- NaTl₂SbO₄ (I-4, no. 82): HSE06 volume 20.3 Å³/atom
- Al₅Co₂Ta (I4/mmm, no. 139): PET-OMat-S (machine-learned potential) volume 13.9 Å³/atom